Calculated properties

Formula & Space group & Case & Functional & Remark & Result \\
\hline
orthorhombic Sc3Hf & Pmmn & - & r2SCAN meta-GGA & - & theoretical density 5.446 g/cm³; mean nearest-neighbour distance 3.169 Å; a-axis lattice constant 5.103 Å; b lattice parameter 6.572 Å; c 5.698 Å; average distance from Hf to its 12 nearest neighbors 3.230 Å \\
tetragonal Sc2Ir5P2 & P4/mmm & Ir(i)^{0} center, 36-atom supercell, referenced to the pure elements & DFT (PBEsol) & - & formation energy E_f 3.97 eV \\
triclinic La6PtSe3S2 & P-1 & Pt(S)^{0} center, calculated in a cell of 36 atoms & vdW-DF-cx & - & density of states within about 0.4 eV of the Fermi energy 0.655 states/eV per atom \\
tetragonal CsRbH2Cl4 & I422 & (100) facet, d_slab = 14.3 Å & HISS+SOC & doubtful: it includes the strain energy of another functional's geometry & surface energy γ 0.05 J/m^2 \\
hexagonal WSTe & P-6m2 & H(i)^{0} center, calculated in a cell of 24 atoms & MGGAC & doubtful & total spin moment m_s of the cell 0.248 μB; maximum atom-resolved spin moment 0.047 μB \\
monoclinic LaMnOTe2 & C2/m & I(Te) center (3-fold site), 1 in every 12 substituted & mBEEF & not the ground state & density of states within about 0.4 eV of the Fermi energy 0.206 states/eV per atom; total spin moment m_s of the cell 25.68 μB; maximum atom-resolved spin moment 4.383 μB \\
Ga2Al2As3Sb & Cm & Ge substituting for Sb (site 2 of 2), 1 in 6 & OFR2 & doubtful: it includes the strain energy of another functional's geometry & energy of substitution 0.30 eV \\
triclinic NaTePO5 & P-1 & - & HSE06 hybrid DFT & - & median energy of optical transitions 11.11 eV \\